{"compound": "aluminum nitride", "system": "Hf_Al–S_N pair, charge +1, spin 1/2, about Cs symmetry", "method": "PBEsol on HSE06 geometries", "net spin on all the Al atoms [electrons]": 0.25, "net spin on all the Hf atoms [electrons]": 0.45, "net spin on all the N atoms [electrons]": 0.22, "net spin on all the S atoms [electrons]": 0.08}
{"compound": "alpha-Al2O3", "space_group": "R-3c", "system": "Au on Al's site, charge -1, spin 1/2, about C1 symmetry", "method": "r2SCAN on HSE06 geometries", "net spin on all the Al atoms [electrons]": 0.00, "net spin on all the Au atoms [electrons]": 0.54, "net spin on all the O atoms [electrons]": 0.46}